Computed values

Cs2CaO2 (P-3m1) by MS2 (remark: doubtful: it includes the strain energy of another functional's geometry) → ΔHf -1.7 eV atom⁻¹
YCuS2 (P-421m, No. 113) by DFT-PBEsol → ΔHf -1.4 eV atom⁻¹
VRuIr6 (P4/mmm, No. 123) by AM05 → ΔHf -0.2 eV atom⁻¹
tetragonal YNbO4 (I41/a) by mBEEF (remark: doubtful: it includes the strain energy of another functional's geometry) → ΔHf -3.5 eV atom⁻¹
Ta3VC2 (Pm, No. 6) by DFT-HSE06 (remark: doubtful: it includes the strain energy of another functional's geometry) → ΔHf -0.7 eV atom⁻¹
Cu2Ga4As2Se3S (C2) by DFT-r2SCAN → ΔHf -0.5 eV atom⁻¹
In4Al3Sb3As4 (R3m, No. 160) by vdW-DF-C09 (remark: doubtful: it includes the strain energy of another functional's geometry) → ΔHf -0.2 eV atom⁻¹
LaCuO2 (P63/mmc, No. 194) by DFT-HSE06 → ΔHf -2.5 eV atom⁻¹
Nb4SiGeC2 (P-6m2) by DFT-r2SCAN → ΔHf -0.6 eV atom⁻¹
V2Al (Cmcm) by DFT-HSE06 → ΔHf -0.2 eV atom⁻¹
HfScAg8 (P4/m, No. 83) by OFR2 → ΔHf -0.1 eV atom⁻¹
MgPt2In (Cmcm) by r²SCAN+D3(BJ)+SOC → ΔHf -0.7 eV atom⁻¹
WNbSiGe (Pmm2, No. 25) by DFT-HSE06 (remark: doubtful: it includes the strain energy of another functional's geometry) → ΔHf -0.1 eV atom⁻¹
Ta2Ti2C3 (R3m) by r²SCAN+rVV10 → ΔHf -0.8 eV atom⁻¹
Ba3SSe2 (P-3m1, No. 164) by vdW-DF3-opt2 → ΔHf -2.2 eV atom⁻¹
Sn4SSe2Te (R3m, No. 160) by RPA@r²SCAN → ΔHf -0.4 eV atom⁻¹